formula & space group & method & heat of formation [eV atom⁻¹] \\
\hline
orthorhombic Y$_{6}$Rh$_{5}$Pd & Cmmm, orthorhombic & r²SCAN & -0.9 \\
V4WRu & Cmmm & r²SCAN & -0.3 \\